- amorphous In-Ga-Zn oxide (In:Ga:Zn = 5:1:3), O atom (bonded to 3 In and 1 Zn; 3.70 Å from the defect) at an O vacancy holding one H (charge -1; as H on metal; the missing O was bonded to 4 In; nearest metals In at 1.8 Å, In at 1.9 Å, In at 2.1 Å, In at 2.8 Å and Ga at 3.7 Å): DFT (r2SCAN) (remark: not checked against measurements; a learned potential made the glass; it may ionize in a larger cell; metals trap two of the electrons, and in HSE06 such forms are almost never as stable as charge +1; without the cell's charged background, about 0.2 eV higher per unit of positive charge; with the core hole its sign may differ) initial-state chemical shift of the O 1s binding energy from its mean in the defect-free film -0.05 eV, O 1s binding energy shift without final-state effects, relative to the same atom in the absence of the defect -0.06 eV
- cubic Y2O3 (Ia-3), Si on Y's site next to Zr on Y's site, charge 0, C1 symmetry, local vibrational mode: the 3rd highest of 3: DFT (r2SCAN) (remark: its lab check passed, but had no case like this) Δω_harm (²⁸Si→³⁰Si at defect Si) -4.9 cm^-1
- Ga dangling bond back-bonded to three N atoms near the interface of SiO2 on the polar faces of Al0.25Ga0.75N, 0.6 Å into the Al0.25Ga0.75N from interface 1, the metal face, (0001), of Al0.25Ga0.75N against SiO2, total charge 0, reaction: among the atoms of Ga-Cl + H2O, a step that breaks Al-Cl and forms Al-O: DFT (r2SCAN) (remark: one path at one site in one model; may include a change elsewhere in the stack; the reactants have a lower arrangement; not checked against measurements) energy difference between final and initial states, E_f − Ei -1.49 eV
- CH3CH2I* → CH3CHI* + H* on Ru(0001) with 1.9 chd per nm², 1.59 nm² cell, chd: 1,3-cyclohexadiene: rev-vdW-DF2 (remark: this method missed its lab check on clean surfaces' barriers; any barrier to entering the layer is left out; only an estimate, as no saddle converged; further bonds break past the saddle; the top lies below the separated reactants or products) ETS − E(gas-phase reactant) -0.62 eV
- HCOOH* → COOH* + H* on Mo(110) precovered with 1.7 (CH3)3CN/nm², periodic surface cell of 1.75 square nanometres: RPBE//rev-vdW-DF2 (remark: the clean surface's cell may differ in width) change in transition-state energy from the clean surface, with both energies relative to the gas -0.05 eV
- F/Ir(100) with 13.6 F atoms nm⁻² adsorbed on the originally clean surface, removal of one surface atom as IrF6(g), in-plane supercell area: 1.18 nm2: r²SCAN+rVV10 (remark: not checked against measurements; an upper bound) E_removal (easiest site found, any ligands from the surface) 5.44 eV
- Al-V co-doped Pbcn HfO2 (3.12 cat.% Al, 3.12 cat.% V), stress-free, Hf30AlVO64 SQS supercell, one configuration: DFT (LDA) (remark: not checked against measurements) total energy difference with respect to the polar Pca2_1 polymorph 82.0 meV per formula unit
- wurtzite Al0.75Sc0.25N with O on 6.25% of the anion sites and compensating vacancies on 2.08% of the cation sites, (0001) film at -1% biaxial strain, one quasi-random Al35Sc12N45O3 cell, lowest unconstrained path found for polarization reversal in 48 formula units: DFT (LDA) (remark: not checked against measurements) energy barrier to polarisation reversal, ΔEb 73.1 meV per formula unit